Ca4PdAu3 in Pmm2, #25
functional: r²SCAN
elastic stiffness C11: 65.9 GPa
elastic stiffness C12: 44.1 GPa
elastic stiffness C13: 33.2 GPa
elastic stiffness C22: 82.0 GPa
elastic stiffness C23: 46.3 GPa
elastic stiffness C33: 94.1 GPa